At the r2SCAN level, Na2Be2Si3O9 in Pnma shows a r2SCAN electronic dielectric constant of 2.37.
At the r2SCAN level, ordered BSe0.25S0.75 in P-3m1 shows a r2SCAN electronic dielectric constant of 5.65.